Simulation summary

CrSiSe3 (No. 148), T = 600 K; r²SCAN+rVV10; a-axis phonon thermal conductivity κ_ph: 12 W/mK; κ_L along b: 12 W/mK; κ_L,c: 1.1 W/mK
Mg3Ti2O7 (No. 36), T = 600 K; r2SCAN meta-GGA; a-axis phonon thermal conductivity κ_ph: 2.6 W/mK; κ_L along b: 2.8 W/mK; κ_L,c: 2.5 W/mK
diindium trisulfide (No. 36), T = 300 K; r²SCAN+rVV10; a-axis phonon thermal conductivity κ_ph: 4.2 W/mK; κ_L along b: 1.1 W/mK; κ_L,c: 4.3 W/mK
InGa2F9 (No. 150), T = 300 K; r2SCAN meta-GGA; a-axis phonon thermal conductivity κ_ph: 3.1 W/mK; κ_L along b: 3.1 W/mK; κ_L,c: 6.0 W/mK
BaFe(SO4)2 (No. 2), T = 300 K; r²SCAN+U; lattice component of thermal conductivity (κ_l): 1.6 W/mK; isotope-pure lattice thermal conductivity (LTC): 1.6 W/mK; lattice thermal conductivity including grain-boundary scattering (100 nm grains): 1.4 W/mK; lattice thermal diffusivity: 0.81 mm²/s; volumetric heat capacity at constant volume: 2.03 MJ/(m³ K); mode-heat-capacity-weighted average anharmonic linewidth as a percentage of frequency: 4.1
Ba2GeSe4 (Ama2), at 300 K; r²SCAN+rVV10; a-axis phonon thermal conductivity κ_ph: 0.54 W/mK; κ_L along b: 0.50 W/mK; κ_L,c: 0.56 W/mK
LaNiO2 (No. 123), T = 600 K; r²SCAN+U; lattice component of thermal conductivity (κ_l): 3.4 W/mK; isotope-pure lattice thermal conductivity (LTC): 3.4 W/mK; lattice thermal conductivity including grain-boundary scattering (100 nm grains): 3.0 W/mK; lattice thermal diffusivity: 1.1 mm²/s; volumetric heat capacity at constant volume: 3.00 MJ/(m³ K); mode-heat-capacity-weighted average anharmonic linewidth as a percentage of frequency: 7.9
molybdic anhydride (No. 33), T = 600 K; r2SCAN meta-GGA; a-axis phonon thermal conductivity κ_ph: 2.4 W/mK; κ_L along b: 2.0 W/mK; κ_L,c: 4.5 W/mK
AlSnO3 (No. 162), T = 300 K; r2SCAN meta-GGA; a-axis phonon thermal conductivity κ_ph: 25 W/mK; κ_L along b: 25 W/mK; κ_L,c: 15 W/mK
CsHoS2 (No. 166), T = 600 K; r²SCAN+rVV10; a-axis phonon thermal conductivity κ_ph: 2.1 W/mK; κ_L along b: 2.1 W/mK; κ_L,c: 1.4 W/mK
SrCaMgAsP (No. 36), T = 300 K; r²SCAN+rVV10; a-axis phonon thermal conductivity κ_ph: 3.7 W/mK; κ_L along b: 2.4 W/mK; κ_L,c: 2.8 W/mK
calcium iridate (No. 62), T = 300 K; r2SCAN meta-GGA; lattice component of thermal conductivity (κ_l): 8.5 W/mK; isotope-pure lattice thermal conductivity (LTC): 8.5 W/mK; lattice thermal conductivity including grain-boundary scattering (100 nm grains): 5.8 W/mK; lattice thermal diffusivity: 3.0 mm²/s; volumetric heat capacity at constant volume: 2.86 MJ/(m³ K); mode-heat-capacity-weighted average anharmonic linewidth as a percentage of frequency: 1.7
Bi3ScS6 (R-3), at 300 K; r²SCAN+rVV10; a-axis phonon thermal conductivity κ_ph: 1.4 W/mK; κ_L along b: 1.4 W/mK; κ_L,c: 1.2 W/mK
FeAsP (No. 31), T = 600 K; r2SCAN meta-GGA; a-axis phonon thermal conductivity κ_ph: 23 W/mK; κ_L along b: 16 W/mK; κ_L,c: 18 W/mK
CuV3O8 (P-1), at 300 K; r2SCAN meta-GGA; lattice component of thermal conductivity (κ_l): 7.0 W/mK; isotope-pure lattice thermal conductivity (LTC): 7.0 W/mK; lattice thermal conductivity including grain-boundary scattering (100 nm grains): 4.8 W/mK; lattice thermal diffusivity: 2.9 mm²/s; volumetric heat capacity at constant volume: 2.43 MJ/(m³ K); mode-heat-capacity-weighted average anharmonic linewidth as a percentage of frequency: 2.3
MgIn2GeN4 (No. 121), T = 300 K; r2SCAN meta-GGA; a-axis phonon thermal conductivity κ_ph: 64 W/mK; κ_L along b: 64 W/mK; κ_L,c: 59 W/mK
In3AsS3 (No. 8), T = 300 K; r²SCAN+rVV10; lattice component of thermal conductivity (κ_l): 2.5 W/mK; isotope-pure lattice thermal conductivity (LTC): 2.5 W/mK; lattice thermal conductivity including grain-boundary scattering (100 nm grains): 1.7 W/mK; lattice thermal diffusivity: 1.8 mm²/s; volumetric heat capacity at constant volume: 1.40 MJ/(m³ K); mode-heat-capacity-weighted average anharmonic linewidth as a percentage of frequency: 2.6
Hf3NiPd3As4 (No. 6), T = 300 K; r2SCAN meta-GGA (remark: metallic, and in good metals electrons carry most of the heat; the lattice part leaves out scattering by electrons, so may be too high); lattice component of thermal conductivity (κ_l): 2.8 W/mK; isotope-pure lattice thermal conductivity (LTC): 2.8 W/mK; lattice thermal conductivity including grain-boundary scattering (100 nm grains): 1.9 W/mK; lattice thermal diffusivity: 1.2 mm²/s; volumetric heat capacity at constant volume: 2.26 MJ/(m³ K); mode-heat-capacity-weighted average anharmonic linewidth as a percentage of frequency: 1.9
SrMn2Sb2 (P-3m1), at 300 K; r²SCAN+rVV10; lattice component of thermal conductivity (κ_l): 6.6 W/mK; isotope-pure lattice thermal conductivity (LTC): 6.6 W/mK; lattice thermal conductivity including grain-boundary scattering (100 nm grains): 4.3 W/mK; lattice thermal diffusivity: 4.6 mm²/s; volumetric heat capacity at constant volume: 1.44 MJ/(m³ K); mode-heat-capacity-weighted average anharmonic linewidth as a percentage of frequency: 0.92
chromium sesquiselenide (No. 163), T = 300 K; r2SCAN meta-GGA (remark: metallic, and in good metals electrons carry most of the heat; the lattice part leaves out scattering by electrons, so may be too high); lattice component of thermal conductivity (κ_l): 6.7 W/mK; isotope-pure lattice thermal conductivity (LTC): 6.8 W/mK; lattice thermal conductivity including grain-boundary scattering (100 nm grains): 4.1 W/mK; lattice thermal diffusivity: 3.5 mm²/s; volumetric heat capacity at constant volume: 1.89 MJ/(m³ K); mode-heat-capacity-weighted average anharmonic linewidth as a percentage of frequency: 0.88
Sr5Al2As6 (No. 55), T = 300 K; r²SCAN+rVV10; lattice component of thermal conductivity (κ_l): 2.7 W/mK; isotope-pure lattice thermal conductivity (LTC): 2.7 W/mK; lattice thermal conductivity including grain-boundary scattering (100 nm grains): 1.9 W/mK; lattice thermal diffusivity: 1.8 mm²/s; volumetric heat capacity at constant volume: 1.46 MJ/(m³ K); mode-heat-capacity-weighted average anharmonic linewidth as a percentage of frequency: 1.6
tricalcium tellurate (No. 14), T = 600 K; r2SCAN meta-GGA; lattice component of thermal conductivity (κ_l): 1.9 W/mK; isotope-pure lattice thermal conductivity (LTC): 1.9 W/mK; lattice thermal conductivity including grain-boundary scattering (100 nm grains): 1.7 W/mK; lattice thermal diffusivity: 0.64 mm²/s; volumetric heat capacity at constant volume: 2.97 MJ/(m³ K); mode-heat-capacity-weighted average anharmonic linewidth as a percentage of frequency: 6.7
SrCa2P2 (No. 164), T = 600 K; r²SCAN+rVV10; a-axis phonon thermal conductivity κ_ph: 2.4 W/mK; κ_L along b: 2.4 W/mK; κ_L,c: 2.0 W/mK
Fe(PO4)F (No. 15), T = 600 K; r²SCAN+U; lattice component of thermal conductivity (κ_l): 2.1 W/mK; isotope-pure lattice thermal conductivity (LTC): 2.1 W/mK; lattice thermal conductivity including grain-boundary scattering (100 nm grains): 1.9 W/mK; lattice thermal diffusivity: 0.68 mm²/s; volumetric heat capacity at constant volume: 3.05 MJ/(m³ K); mode-heat-capacity-weighted average anharmonic linewidth as a percentage of frequency: 6.4
Sr2LaIrO6 (No. 148), T = 300 K; r2SCAN meta-GGA; a-axis phonon thermal conductivity κ_ph: 2.0 W/mK; κ_L along b: 2.0 W/mK; κ_L,c: 1.7 W/mK
BaSrMnSe3 (Pnma), at 300 K; r²SCAN+rVV10; a-axis phonon thermal conductivity κ_ph: 1.0 W/mK; κ_L along b: 2.2 W/mK; κ_L,c: 1.1 W/mK
KMnP (P4/nmm), at 300 K; r2SCAN meta-GGA; a-axis phonon thermal conductivity κ_ph: 11 W/mK; κ_L along b: 11 W/mK; κ_L,c: 2.1 W/mK
BaGa4O7 (Pmn21), at 600 K; r2SCAN meta-GGA; lattice component of thermal conductivity (κ_l): 0.97 W/mK; isotope-pure lattice thermal conductivity (LTC): 0.98 W/mK; lattice thermal conductivity including grain-boundary scattering (100 nm grains): 0.94 W/mK; lattice thermal diffusivity: 0.36 mm²/s; volumetric heat capacity at constant volume: 2.67 MJ/(m³ K); mode-heat-capacity-weighted average anharmonic linewidth as a percentage of frequency: 6.6
K6CuSi2O8 (P-1), at 300 K; r2SCAN meta-GGA; lattice component of thermal conductivity (κ_l): 1.3 W/mK; isotope-pure lattice thermal conductivity (LTC): 1.3 W/mK; lattice thermal conductivity including grain-boundary scattering (100 nm grains): 1.2 W/mK; lattice thermal diffusivity: 0.69 mm²/s; volumetric heat capacity at constant volume: 1.93 MJ/(m³ K); mode-heat-capacity-weighted average anharmonic linewidth as a percentage of frequency: 3.8
PbCuP2O7 (No. 14), T = 300 K; r2SCAN meta-GGA; lattice component of thermal conductivity (κ_l): 1.3 W/mK; isotope-pure lattice thermal conductivity (LTC): 1.3 W/mK; lattice thermal conductivity including grain-boundary scattering (100 nm grains): 1.1 W/mK; lattice thermal diffusivity: 0.59 mm²/s; volumetric heat capacity at constant volume: 2.20 MJ/(m³ K); mode-heat-capacity-weighted average anharmonic linewidth as a percentage of frequency: 3.0
YBiO3 (No. 62), T = 300 K; r2SCAN meta-GGA; a-axis phonon thermal conductivity κ_ph: 4.5 W/mK; κ_L along b: 4.6 W/mK; κ_L,c: 5.2 W/mK
LuTiO3Cl (C2/m), at 300 K; r2SCAN meta-GGA; a-axis phonon thermal conductivity κ_ph: 3.6 W/mK; κ_L along b: 5.7 W/mK; κ_L,c: 2.4 W/mK